Computed values

The reaction C2H5S* + H* → EtSH at a full inhibitor layer of ethanethiol (bound by EtSH + OH* → C2H5S* + H2O; 3.3 per nm²) on amorphous HfO2 with 6.7 OH per nm² (1.19 nm² cell) was studied in r²SCAN+rVV10 (remark: one patch of a glass that a learned potential made; the reference surface relaxed to a lower form), where its Bader partial charge on the reacting O atom in the transition-state structure equals -1.27 e, its Bader partial charge on the reacting H atom in the transition-state structure equals 0.29 e and its Bader partial charge on the reacting S atom in the transition-state structure equals -0.39 e. The reaction [C4H10O3P]* + Mo(CO)6 → [C4H10O3P]Mo(CO)5* + CO at a full inhibitor layer of butylphosphonic acid (bound by BuPO3H2 + OH* → PC4H10O3* + H2O; 3.4 per nm²) on a-SiO2 (4.1 OH/nm²) (1.45 nm² cell) was studied in r²SCAN+rVV10 (remark: an unconfirmed saddle; one patch of a glass that a learned potential made; the slab has a lower form), where its Bader partial charge on the reacting O atom in the transition-state structure equals -1.53 e, its Bader partial charge on the reacting Mo atom in the transition-state structure equals 1.44 e and its Bader partial charge on the reacting C atom in the transition-state structure equals 1.18 e. Within r²SCAN+rVV10, the reaction O-H* + SiMe2(nBu)(NMe2) → O-SiMe2(nBu)* + HNMe2 (SiMe2(nBu)(NMe2) = butyl(dimethylamino)dimethylsilane) on a-Al2O3 (7.2 OH/nm²) (2.22 nm² cell) (remark: one patch of a glass that a learned potential made; the slab has a lower form) is found to have a Bader partial charge on the reacting O atom in the transition-state structure of -1.70 e, a Bader partial charge on the reacting H atom in the transition-state structure of 0.47 e, a Bader partial charge on the reacting Si atom in the transition-state structure of 2.98 e and a Bader partial charge on the reacting N atom in the transition-state structure of -1.20 e.